With DFT-r2SCAN, we obtain for Rh₇Pt₄Ga (#2) an EFG Vzz (Ga) of 0.56 ×10²¹ V/m², a Ga-site field-gradient asymmetry parameter of 0.63, a magnitude of the Ga quadrupole coupling constant of 2.33 MHz and a highest nuclear quadrupole resonance frequency of gallium of 1.24 MHz. Calculations on YMg4Ga2 (P42/mnm) with DFT-r2SCAN yield an EFG Vzz (Ga) of 3.89 ×10²¹ V/m², a Ga-site field-gradient asymmetry parameter of 0.67, a magnitude of the Ga quadrupole coupling constant of 16.1 MHz and a highest nuclear quadrupole resonance frequency of gallium of 8.62 MHz. Calculations on NaCaBiCl₆ (#163) with r2SCAN+rVV10 yield an EFG Vzz (Na) of 0.109 ×10²¹ V/m², a Na-site field-gradient asymmetry parameter of 0.00, a magnitude of the Na quadrupole coupling constant of 0.274 MHz, a highest nuclear quadrupole resonance frequency of sodium of 0.137 MHz, an EFG Vzz (Ca) of 0.62 ×10²¹ V/m² and a Ca-site field-gradient asymmetry parameter of 0.00. Calculations on BaPtAs (P213) with r2SCAN+rVV10 yield an EFG Vzz (Ba) of -3.33 ×10²¹ V/m², a Ba-site field-gradient asymmetry parameter of 0.00, a magnitude of the Ba quadrupole coupling constant of 19.0 MHz, a highest nuclear quadrupole resonance frequency of barium of 9.50 MHz, an EFG Vzz (As) of -4.22 ×10²¹ V/m² and an As-site field-gradient asymmetry parameter of 0.00. With DFT-r2SCAN, we obtain for Cr₅SnSe₈ (#8) an EFG Vzz (Sn) of 4.72 ×10²¹ V/m² and a Sn-site field-gradient asymmetry parameter of 0.24. Calculations on BAsSe₄ (#82) with r2SCAN+rVV10 yield an EFG Vzz (B) of 0.16 ×10²¹ V/m², a B-site field-gradient asymmetry parameter of 0.00, a magnitude of the B quadrupole coupling constant of 0.157 MHz, a highest nuclear quadrupole resonance frequency of boron of 0.079 MHz, an EFG Vzz (As) of 0.48 ×10²¹ V/m² and an As-site field-gradient asymmetry parameter of 0.00. Calculations on Rb₃ScPu₂Te₆ (#12) with r2SCAN+rVV10 yield an EFG Vzz (Sc) of 0.21 ×10²¹ V/m², a Sc-site field-gradient asymmetry parameter of 0.03, a magnitude of the Sc quadrupole coupling constant of 1.14 MHz and a highest nuclear quadrupole resonance frequency of scandium of 0.243 MHz. Calculations on Ba2Pt6BAs (R-3m) with DFT-r2SCAN yield an EFG Vzz (Ba) of -6.22 ×10²¹ V/m², a Ba-site field-gradient asymmetry parameter of 0.00, a magnitude of the Ba quadrupole coupling constant of 35.5 MHz, a highest nuclear quadrupole resonance frequency of barium of 17.7 MHz, an EFG Vzz (B) of 0.59 ×10²¹ V/m² and a B-site field-gradient asymmetry parameter of 0.01.